Computed values

With r2SCAN+rVV10, we obtain for polar Pca2₁ HfO2 with cation-site fractions of 6.25% Y and 6.25% Ta ((001) thin film, in-plane biaxial strain -2%, one Hf28Y2Ta2O64 quasirandom supercell, homogeneous ferroelectric switching with the path passing through the tetragonal polymorph) (remark: not checked against measurements) a ferroelectric switching barrier of 75.2 meV per formula unit, a relative energy of the reversed state (initial state = 0, dopants not redistributed) of -3.9 meV per formula unit and a half of the polarisation reversal 2P_s along the c-axis of 59.6 μC cm⁻².

With r2SCAN, we obtain for polar orthorhombic (Pca21) HfO2 with N on 1.56% of the anion sites and H on 1.56% of the anion sites (stress-free, Hf32O62NH cell, uniform polarization reversal with oxygen crossing the cation planes, through Pbcm) (remark: not checked against measurements) a ferroelectric switching barrier of 174.2 meV per formula unit, a relative energy of the reversed state (initial state = 0, dopants not redistributed) of 5.2 meV per formula unit and a half of the polarisation reversal 2P_s along the c-axis of 68.6 μC cm⁻².

Calculations on polar orthorhombic (Pca21) Hf0.5Zr0.5O2 ((011) film at -3% biaxial strain, one quasi-random Hf16Zr16O64 cell, lowest unconstrained path found for polarization reversal in 32 formula units) with LDA (remark: not checked against measurements; the path passes a structure below both polar states) yield a ferroelectric switching barrier of 4.5 meV per formula unit.

Calculations on polar orthorhombic (Pca21) HfO2 with Gd on 6.25% of the cation sites and compensating vacancies on 1.56% of the O sites ((111) film at -1% biaxial strain, one quasi-random Hf30Gd2O63 cell, lowest unconstrained path found for polarization reversal in 32 formula units) with LDA (remark: not checked against measurements) yield a ferroelectric switching barrier of 41.1 meV per formula unit.

Calculations on wurtzite GaN with Zn on 8.33% of the cation sites and Hf on 8.33% of the cation sites ((0001) film at -2% biaxial strain, one quasi-random Ga40Zn4Hf4N48 cell, uniform polarization reversal through the layered hexagonal structure) with r2SCAN+rVV10 (remark: not checked against measurements) yield a ferroelectric switching barrier of 558.0 meV per formula unit, a relative energy of the reversed state (initial state = 0, dopants not redistributed) of 2.5 meV per formula unit and a half of the polarisation reversal 2P_s along the c-axis of 136.8 μC cm⁻².

Calculations on polar orthorhombic (Pca21) HfO2 with Ca on 6.25% of the cation sites and compensating vacancies on 3.12% of the O sites ((111) thin film, in-plane biaxial strain +2%, one Hf30Ca2O62 quasirandom supercell, homogeneous ferroelectric switching with the path passing through the tetragonal polymorph) with HSE06 on r2SCAN+rVV10 geometries (remark: not checked against measurements; the tetragonal structure is distorted) yield a ferroelectric switching barrier of 38.0 meV per formula unit.

Calculations on Mg-doped wurtzite ZnS with Mg on 33.3% of cation sites (zero stress, single Zn32Mg16S48 SQS, lowest-energy unconstrained switching path found, 48 f.u. reversed) with r2SCAN+rVV10 (remark: not checked against measurements) yield a ferroelectric switching barrier of 73.8 meV per formula unit.

Calculations on polar orthorhombic (Pca21) ZrO2 with Lu on 6.25% of the cation sites and compensating vacancies on 1.56% of the O sites ((111) film, +2% biaxial strain, Zr30Lu2O63 SQS cell, homogeneous polarization switching via Pbcm with O crossing the cation planes) with HSE06 on r2SCAN+rVV10 geometries (remark: not checked against measurements) yield a ferroelectric switching barrier of 182.5 meV per formula unit.

With HSE06 on r2SCAN+rVV10 geometries, we obtain for polar Pca2₁ HfO2 with cation-site fractions of 3.12% Ba and 6.25% Ta (unstressed, one Hf29Ta2BaO64 SQS, uniform polarization inversion, SA-type oxygen displacement across the cation planes, Pbcm structure on the path) (remark: not checked against measurements) a ferroelectric switching barrier of 174.1 meV per formula unit.

With r2SCAN, we obtain for ferroelectric orthorhombic ZrO2 (space group Pca21) with 6.25% of the anion sites occupied by Se (free of stress, Zr32O60Se4 per cell, easiest unconstrained route found for 180° polarization switching in 32 formula units) (remark: not checked against measurements) a ferroelectric switching barrier of 28.2 meV per formula unit.

With r2SCAN, we obtain for polar orthorhombic (Pca21) HfO2 with Be on 3.12% of the cation sites and compensating vacancies on 1.56% of the O sites ((111) thin film, in-plane biaxial strain 0%, one Hf31BeO63 quasirandom supercell, homogeneous ferroelectric switching with the path passing through the tetragonal polymorph) (remark: not checked against measurements; the tetragonal structure is distorted) a ferroelectric switching barrier of 56.9 meV per formula unit, a relative energy of the reversed state (initial state = 0, dopants not redistributed) of 6.0 meV per formula unit and a half of the polarisation reversal 2P_s along the c-axis of 48.2 μC cm⁻².

Calculations on wurtzite-structure ZnO containing 8.33 at.% lithium and 8.33 at.% yttrium relative to total cations (zero stress, single Zn40Li4Y4O48 SQS, lowest-energy unconstrained switching path found, 48 f.u. reversed) with LDA (remark: not checked against measurements) yield a ferroelectric switching barrier of 45.2 meV per formula unit.

Calculations on polar orthorhombic (Pca21) HfO2 with Y on 6.25% of the cation sites and compensating vacancies on 1.56% of the O sites ((001) thin film, 0% epitaxial strain, one Hf30Y2O63 SQS supercell, lowest unconstrained path found for ferroelectric switching of 32 f.u.) with HSE06 on r2SCAN+rVV10 geometries (remark: not checked against measurements; the path passes a structure below both polar states) yield a ferroelectric switching barrier of 35.0 meV per formula unit.

With PBEsol, we obtain for wurtzite-structure GaN containing 4.17 at.% beryllium and 4.17 at.% titanium relative to total cations (zero stress, single Ga44Be2Ti2N48 SQS, lowest-energy unconstrained switching path found, 48 f.u. reversed) (remark: not checked against measurements) a ferroelectric switching barrier of 106.8 meV per formula unit.

With PBEsol, we obtain for wurtzite Al0.75Sc0.25N with 8.33% of the anions replaced by As (zero stress, single Al36Sc12N44As4 SQS, lowest-energy unconstrained switching path found, 48 f.u. reversed) (remark: not checked against measurements) a ferroelectric switching barrier of 71.1 meV per formula unit.

Calculations on polar orthorhombic (Pca21) ZrO2 with Nb on 6.25% of the cation sites and N on 3.12% of the anion sites (stress-free, one quasi-random Zr30Nb2O62N2 cell, uniform polarization reversal with oxygen crossing the cation planes, through Pbcm) with LDA (remark: not checked against measurements) yield a ferroelectric switching barrier of 130.0 meV per formula unit, a relative energy of the reversed state (initial state = 0, dopants not redistributed) of 5.5 meV per formula unit and a half of the polarisation reversal 2P_s along the c-axis of 65.9 μC cm⁻².

Calculations on ferroelectric orthorhombic Hf0.5Zr0.5O2 (space group Pca21) with 6.25% of the anion sites occupied by Se (mechanically free, single SQS configuration Hf16Zr16O60Se4, uniform polarization flip, spacer layers turn polar and polar layers turn into spacers) with r2SCAN (remark: not checked against measurements) yield a ferroelectric switching barrier of 88.9 meV per formula unit, a relative energy of the reversed state (initial state = 0, dopants not redistributed) of 71.5 meV per formula unit and a half of the polarisation reversal 2P_s along the c-axis of 49.4 μC cm⁻².

With LDA, we obtain for wurtzite-structure GaN containing 8.33 at.% magnesium and 8.33 at.% zirconium relative to total cations ((0001)-oriented film at +2% epitaxial strain, biaxial, one Ga40Mg4Zr4N48 special quasirandom structure, uniform switching through the hexagonal layered (h-BN-type) phase) (remark: not checked against measurements) a ferroelectric switching barrier of 334.6 meV per formula unit, a relative energy of the reversed state (initial state = 0, dopants not redistributed) of 1.2 meV per formula unit and a half of the polarisation reversal 2P_s along the c-axis of 119.0 μC cm⁻².

Calculations on polar orthorhombic (Pca21) Hf0.5Zr0.5O2 with Er on 6.25% of the cation sites and compensating vacancies on 1.56% of the O sites ((111) film, +2% biaxial strain, Hf15Zr15Er2O63 SQS cell, homogeneous polarization switching via Pbcm with O crossing the cation planes) with HSE06 on r2SCAN+rVV10 geometries (remark: not checked against measurements) yield a ferroelectric switching barrier of 187.6 meV per formula unit.

Calculations on wurtzite-structure AlN containing 8.33 at.% calcium and 8.33 at.% hafnium relative to total cations ((0001)-oriented film at 0% epitaxial strain, biaxial, one Al40Ca4Hf4N48 special quasirandom structure, uniform switching through the hexagonal layered (h-BN-type) phase) with HSE06 on r2SCAN+rVV10 geometries (remark: not checked against measurements) yield a ferroelectric switching barrier of 363.0 meV per formula unit.

With PBEsol, we obtain for polar Pca2₁ ZrO2 with cation-site fractions of 6.25% La and 6.25% Nb ((001) thin film, in-plane biaxial strain 0%, one Zr28La2Nb2O64 quasirandom supercell, homogeneous ferroelectric switching with the path passing through the tetragonal polymorph) (remark: not checked against measurements) a ferroelectric switching barrier of 23.5 meV per formula unit, a relative energy of the reversed state (initial state = 0, dopants not redistributed) of -5.8 meV per formula unit and a half of the polarisation reversal 2P_s along the c-axis of 51.4 μC cm⁻².

With LDA, we obtain for polar orthorhombic (Pca21) Hf0.5Zr0.5O2 with Gd on 6.25% of the cation sites and compensating vacancies on 1.56% of the O sites ((001)-oriented film at +2% epitaxial strain, biaxial, one Hf15Zr15Gd2O63 special quasirandom structure, uniform switching in which polar layers become spacers and vice versa) (remark: not checked against measurements; probably an upper bound) a ferroelectric switching barrier of 26.3 meV per formula unit.

Calculations on polar Pca2₁ ZrO2 with cation-site fractions of 3.12% Mg and 6.25% Nb (stress-free, one Zr29Nb2MgO64 SQS, homogeneous ferroelectric reversal along the tetragonal-mediated path) with r2SCAN+rVV10 (remark: not checked against measurements) yield a ferroelectric switching barrier of 35.0 meV per formula unit, a relative energy of the reversed state (initial state = 0, dopants not redistributed) of -0.3 meV per formula unit and a half of the polarisation reversal 2P_s along the c-axis of 53.4 μC cm⁻².

Calculations on wurtzite-structure AlN containing 8.33 at.% magnesium and 8.33 at.% zirconium relative to total cations ((0001)-oriented film at +2% epitaxial strain, biaxial, one Al40Mg4Zr4N48 special quasirandom structure, uniform switching through the hexagonal layered (h-BN-type) phase) with r2SCAN (remark: not checked against measurements) yield a ferroelectric switching barrier of 201.9 meV per formula unit, a relative energy of the reversed state (initial state = 0, dopants not redistributed) of 0.8 meV per formula unit and a half of the polarisation reversal 2P_s along the c-axis of 112.9 μC cm⁻².